Simulation summary

| Crystal | Symmetry | Case | Method | Result |
|---|---|---|---|---|
| TiMo2TaO8 | Pmm2 | - | rVV10 | computed bandgap energy 0.00 eV |
| WMoS3Se | P3m1 | +1.5% biaxial strain in the (0001) plane | HSEsol | computed bandgap energy 1.22 eV |
| MgCd2Te3 | P3m1 | - | HSE06@PBE | computed bandgap energy 1.90 eV |
| MoSTe | R3m | - | LDA | volume 20.1 Å^3/atom |
| AuCu3-type ScIn3 | Pm-3m | - | PBEsol | average DOS within approximately ±0.2 eV of the Fermi level 0.516 states/eV per atom; isotropically averaged Drude plasma energy 6.204 eV; direction-averaged ρλ 10.46 10⁻¹⁶ Ω m² |
| cubic BaTiO3 | Pm-3m | +1% uniaxial strain along [001] | LDA | E_strain 0.958 meV per atom; uniaxial stress σ (positive in tension) 2.704 GPa |
| Pb2SbBr | P3m1 | - | RPBE | volume 42.0 Å^3/atom |
| tetragonal perovskite PbTiO3 | - | on the lattice of BaTiO3 | LDA | computed bandgap energy 1.57 eV |